First-principles data

DFT-PBEsol predicts that Si randomly substituted for Cu in Cu in Fm-3m, no. 225 (12.0 defects per 100 lattice sites) has a r.m.s. atomic displacement √⟨u²⟩ relative to the lattice sites of 0.05 Å and a largest principal strain against the perfect crystal at equal volume (in any cell, uncertain by up to 2 points) of 0.4 %. DFT-PBEsol predicts that Si randomly substituted for W in W2N in I41/amd, no. 141 (c = 12.0/100 per lattice site, or 18% relative to W sites only) (remark: many defects may have changed form on relaxing; not fully relaxed) has a r.m.s. atomic displacement √⟨u²⟩ relative to the lattice sites of 0.31 Å and a largest principal strain against the perfect crystal at equal volume (in any cell, uncertain by up to 2 points) of 2.2 %. DFT-PBEsol gives randomly located oxygen interstitial defects (O_i) in Al in Fm-3m, no. 225 (12.0 defects per 100 lattice sites) a r.m.s. atomic displacement √⟨u²⟩ relative to the lattice sites of 0.12 Å, a largest principal strain against the perfect crystal at equal volume (in any cell, uncertain by up to 2 points) of 0.4 % and an average number of aluminum atoms coordinating an interstitial of 4. DFT-PBEsol gives Cu randomly substituted for Al in RhAl in Pm-3m, no. 221 (c = 2.8/100 per lattice site, or 6% relative to Al sites only) a r.m.s. atomic displacement √⟨u²⟩ relative to the lattice sites of 0.02 Å and a largest principal strain against the perfect crystal at equal volume (in any cell, uncertain by up to 2 points) of 0.1 %.